Ta2VSi2 [P4/mbm], (100) surface, 12.9 Å film; PBEsol; DOS within ~0.2 eV of EF 0.672 states/eV per atom
cubic Sc₂₆CdN₂₇ [Fm-3m]; r²SCAN; DOS within ~0.4 eV of EF 0.133 states/eV per atom
monoclinic CsBr₂ [C2/m]; PET-OMAD-S (machine-learned potential); E_form -1.39 eV atom⁻¹
rhombohedral Ti₃MoC₃N [R3m], (11-20) surface, 4.5 Å slab; LDA; computed band gap Eg 0.00 eV
monoclinic Ti₄C₂O [C2/m], (001) surface, 9.2 Å slab; PBEsol; DOS within ~0.2 eV of EF 0.761 states/eV per atom
monoclinic MgBe₂S₃ [Cc]; HSE06; volume 16.7 Å^3/atom
trigonal Mg₂B [P-3m1], (11-20) surface, 6.3 Å slab; HSE06; E_vac − EF 3.66 eV
NiAu4Cu5 [P4/mmm], (101) surface, 11.0 Å film; BEEF-vdW (remark: doubtful); DOS within ~0.2 eV of EF 0.504 states/eV per atom